Calculated properties

## Tl₃SbS₃ in R3m
HSE06 with spin–orbit coupling results
undoped conductivity over relaxation time (900 K): 0.00059 ×10¹⁸ per Ω m s